Calculated properties

Formula  Space group  Functional  Result
orthorhombic Fe5NiPt6  Cmmm  r²SCAN  EFG Vzz (Ni) 1.09 ×10²¹ V/m²; electric field gradient asymmetry η at the nickel nucleus 0.75; Ni quadrupolar coupling magnitude 4.26 MHz; highest-frequency Ni NQR line 2.32 MHz
orthorhombic TiPd2Pt5  Pbam  r²SCAN  EFG Vzz (Ti) -2.09 ×10²¹ V/m²; electric field gradient asymmetry η at the titanium nucleus 0.64; Ti quadrupolar coupling magnitude 12.5 MHz; highest-frequency Ti NQR line 2.56 MHz; EFG Vzz (Pd) -2.75 ×10²¹ V/m²; electric field gradient asymmetry η at the palladium nucleus 0.17
CaSc2Ni3  P4/mmm  r²SCAN  EFG Vzz (Ca) -2.76 ×10²¹ V/m²; electric field gradient asymmetry η at the calcium nucleus 0.00; Ca quadrupolar coupling magnitude 2.72 MHz; highest-frequency Ca NQR line 0.584 MHz; EFG Vzz (Sc) 1.46 ×10²¹ V/m²; electric field gradient asymmetry η at the scandium nucleus 0.00
monoclinic Y3FeSe  P2_1/m  r²SCAN  EFG Vzz (Fe) -3.97 ×10²¹ V/m²; electric field gradient asymmetry η at the iron nucleus 0.33; EFG Vzz (Se) -4.10 ×10²¹ V/m²; electric field gradient asymmetry η at the selenium nucleus 0.91
Y6Rh5Cu  Cmmm  r²SCAN  EFG Vzz (Cu) 0.28 ×10²¹ V/m²; electric field gradient asymmetry η at the copper nucleus 0.16; Cu quadrupolar coupling magnitude 1.51 MHz; highest-frequency Cu NQR line 0.757 MHz
orthorhombic Sr3AlSn2  Pnma  r²SCAN  EFG Vzz (Al) 0.71 ×10²¹ V/m²; electric field gradient asymmetry η at the aluminum nucleus 0.40; Al quadrupolar coupling magnitude 2.52 MHz; highest-frequency Al NQR line 0.735 MHz
triclinic C13H11NSSe  P-1  r2SCAN+rVV10  EFG Vzz (S) -22.6 ×10²¹ V/m²; electric field gradient asymmetry η at the sulfur nucleus 0.80; S quadrupolar coupling magnitude 37.9 MHz; highest-frequency S NQR line 20.9 MHz
monoclinic Ca4Mg[B4O6(OH)6](CO3)2  C2/m  r2SCAN+rVV10  EFG Vzz (Ca) -2.15 ×10²¹ V/m²; electric field gradient asymmetry η at the calcium nucleus 0.82; Ca quadrupolar coupling magnitude 2.12 MHz; highest-frequency Ca NQR line 0.421 MHz; EFG Vzz (Mg) 2.16 ×10²¹ V/m²; electric field gradient asymmetry η at the magnesium nucleus 0.85
monoclinic V2Pd4Cu3  C2/m  r²SCAN  EFG Vzz (V) -1.84 ×10²¹ V/m²; electric field gradient asymmetry η at the vanadium nucleus 0.38; V quadrupolar coupling magnitude 2.31 MHz; highest-frequency V NQR line 0.488 MHz
orthorhombic SrCdGe  Pnma  r²SCAN  EFG Vzz (Sr) 1.98 ×10²¹ V/m²; electric field gradient asymmetry η at the strontium nucleus 0.43; Sr quadrupolar coupling magnitude 14.6 MHz; highest-frequency Sr NQR line 2.40 MHz; EFG Vzz (Cd) 4.00 ×10²¹ V/m²; electric field gradient asymmetry η at the cadmium nucleus 0.20
orthorhombic YRhGa2  Cmcm  r²SCAN  EFG Vzz (Y) -5.82 ×10²¹ V/m²; electric field gradient asymmetry η at the yttrium nucleus 0.84; EFG Vzz (Rh) -5.17 ×10²¹ V/m²; electric field gradient asymmetry η at the rhodium nucleus 0.27; EFG Vzz (Ga) 5.78 ×10²¹ V/m²; electric field gradient asymmetry η at the gallium nucleus 0.04
monoclinic Na2YAcSe4  P2/m  r2SCAN+rVV10  EFG Vzz (Y) 1.70 ×10²¹ V/m²; electric field gradient asymmetry η at the yttrium nucleus 0.50; EFG Vzz (Ac) 9.75 ×10²¹ V/m²; electric field gradient asymmetry η at the actinium nucleus 0.90